First-principles data

Q: What does r²SCAN give for the (023) facet of Ir₄TaSi (No. 11)?
A: The E_vac − E_F is 5.22 eV.